First-principles data

When the Zr$_5$Cu$_4$(1 0 9) surface [I4/mmm] is calculated with DFT-r2SCAN, the work function φ is 3.8 eV. When La$_2$Y [P6$_3$/mmc] is calculated with DFT-PBEsol, the E$_{form}$ is 0.0 eV per atom. When TlBaTiNbO$_6$ [R3m] is calculated with DFT-HSE06, the computed E$_g$^dir is 2.67 eV, the computed band gap including spin-orbit coupling is 2.45 eV, the density is 7.15 g/cm3 and the formation energy with respect to competing phases is 83 meV/atom. We ran DFT-r2SCAN on the Sc$_2$Cu$_2$In(2 0 1) surface [P4/mbm] and found that its work function φ is 3.7 eV. We ran r²SCAN0 on AlGeO3 [P-31m] and found that its E$_{form}$ is -2.5 eV per atom. When the Pt$_5$HgZn$_4$(0 0 1) surface [P4/mmm] (differently terminated) is calculated with DFT-r2SCAN, the γ$_{surf}$ is 1.2 J/m². When Ca$_2$Sn$_3$O$_8$ [C2/m] is calculated with DFT-HSE06, the κ$_L$ along the highest-κ$_L$ direction (BTE, HSE06, 300 K) is 12.62 W m⁻¹ K⁻¹. When Er$_2$SnS$_5$ [Imm2] is calculated with DFT-HSE06 (remark: 4f levels left out), the computed E$_g$ is 2.5 eV. When Pd$_2$Te$_3$ [R-3c] is calculated with DFT-PBEsol, the shear modulus of elasticity is 17 GPa and the tensile modulus is 49 GPa. When AcGaO$_3$ [Pm-3m] is calculated with DFT-r2SCAN, the E$_{form}$ is -3.0 eV per atom. We ran r²SCAN+rVV10 on the nitrogen trifluoride(01-12) surface [R3m] and found that its γ$_{surf}$ is 0.1 J/m². When Hg$_2$Cd$_2$ZnTe$_5$ [I-4m2] is calculated with r²SCAN+rVV10, the shear modulus of elasticity is 15 GPa and the tensile modulus is 40 GPa. When Mn$_2$Si$_3$ [P-4c2] is calculated with DFT-r2SCAN, the E$_{form}$ is -0.1 eV per atom. We ran Meep, on r²SCAN with the gap of HSE06 on Al8C5S2 [P-3m1] and found that its metalens zone efficiency at 532 nm is 62 %. When LaIrSi3 [I4mm] is calculated with DFT-r2SCAN, the B$_0$ is 129 GPa. We ran r²SCAN+rVV10 on lanthanum tritelluride [Cmcm] and found that its plasma frequency anisotropy (ω$_p$,max − ω$_p$,min) is 6.55 eV. We ran DFT-r2SCAN on La$_4$Sc$_3$AlO$_{12}$ [P-1] and found that its V/N is 13 Å^3/atom. When InAl$_4$As$_5$ [I-4m2] is calculated with r²SCAN+rVV10, the B$_0$ is 74 GPa. When Pd$_4$GaTh$_2$O$_3$ [I4/mmm] is calculated with DFT-r2SCAN, the computed E$_g$ is 0.0 eV. We ran DFT-HSE06 on Cs4ZnGa2SnTe8 [Cc] and found that its computed E$_g$^dir is 1.31 eV and its computed band gap including spin-orbit coupling is 1.17 eV. We ran phonons alone in r²SCAN, at 300 K on Sc$_3$Se$_4$ [C2/m] (spin-orbit: if heavy) and found that its r2SCAN electron-phonon resistivity at room temperature, SOC-corrected where applicable is 37.37 uOhm cm and its electron λ$_{mfp}$ (300 K, r2SCAN, any SOC correction applied) is 7.5 nm. We ran DFT-r2SCAN on CuCoTe$_2$ [P-3m1] and found that its B$_0$ is 80 GPa. We ran DFT-PBEsol on sodium magnesium phosphate [P6$_3$] and found that its E$_{form}$ is -2.5 eV per atom. When V$_2$CrMnSi [P2$_1$2$_1$2$_1$] is calculated with Boltzmann equation in r²SCAN (remark: without scattering by electrons or spins; metallic, and in good metals electrons carry most of the heat; the lattice part leaves out scattering by electrons, so may be too high), the max/min LTC anisotropy at room temperature (DFT-r2SCAN + BTE) is 1.23, the smallest eigenvalue of the κ$_L$ tensor at room temperature (r2SCAN-BTE) is 4.54 W m⁻¹ K⁻¹ and the r2SCAN direction-averaged lattice thermal conductivity κ$_L$ at room temperature is 5.1 W m⁻¹ K⁻¹.